Computed values

## GaN, F substituting for N complexed with Cd substituting for Ga, charge 0, spin 1/2, about C1 symmetry, nucleus: Ga with 4 N at 1.93 to 1.96 Å, 3.12 Å from the atom with the most spin
DD-PBE0 on HSE06 geometries results
remark: this charge is never the stable one; the isotropic part lacks core polarization
A_iso(⁶⁹Ga): 84.0 MHz
Ga-69 dipolar hyperfine constant A_dip (A∥ = A_iso + 2A_dip): 3.49 MHz

## β-Ga2O3 in C2/m, no. 12, O vacancy defect complexed with Li substituting for Ga, charge +2, spin 1, on the Ga site with 4 O at a mean 1.84 Å and the O site with 3 Ga at a mean 1.91 Å, about Cs symmetry, nucleus: Ga with 4 O at 1.82 to 1.86 Å, 3.3 Å from the atom with the most spin
r²SCAN on HSE06 geometries results
remark: the isotropic part lacks core polarization; in a test radical the isotropic part was over 25% off the all-electron value
A_iso(⁶⁹Ga): -27.1 MHz
Ga-69 dipolar hyperfine constant A_dip (A∥ = A_iso + 2A_dip): 0.58 MHz